Calculated properties

At the r2SCAN meta-GGA level, BaSrBr2F2 (No. 99) shows a theoretical energy gap of 5.41 eV. At the r²SCANh level, Ca2AlNbO6 (I4/m) shows a formation energy of -3.29 eV/atom. According to r2SCAN meta-GGA, Th2Bi (P4/nmm) has a net magnetization of 0.00 Bohr magnetons per atom. According to r2SCAN meta-GGA, EuNi2As2 (No. 139) has a net magnetization of 0.00 Bohr magnetons per atom. At the r2SCAN meta-GGA level, AgBiS2 (Fd-3m) shows a r2SCAN electronic dielectric constant of 13.89. At the vdW-DF-cx level, Si2O3ClF (No. 143) shows a net magnetization of 0.00 Bohr magnetons per atom. According to r²SCAN+U, perovskite sodium nickel trifluoride has a ρ of 4.08 g cm⁻³ and a decomposition energy ΔEd (compound minus competing phases) of -20 meV per atom. At the DFT (PBE) level, lithium aluminum diselenide (No. 122) shows a ρ of 3.36 g cm⁻³, a decomposition energy ΔEd (compound minus competing phases) of -81 meV per atom and an atomisation energy per atom of 3.67 eV/atom. At the DFT (PBE) level, CsHIF7 (P-1) shows a ρ of 3.52 g cm⁻³, a decomposition energy ΔEd (compound minus competing phases) of -15 meV per atom and an atomisation energy per atom of 3.15 eV/atom. At the r²SCAN+U level, Ni5Mn2O8 (No. 71) shows a formation energy of -1.47 eV/atom. At the r2SCAN meta-GGA level, LiFe4As4 (P4mm) shows an average volume per atom of 19.8 Å³/atom. As measured, TiB2 (P6/mmm) has a bulk modulus of 240 GPa (hexagonal, from single-crystal elastic constants). According to DFT (PBE), AlB2-type TiB2 (P6/mmm) has a B0 of 253 GPa.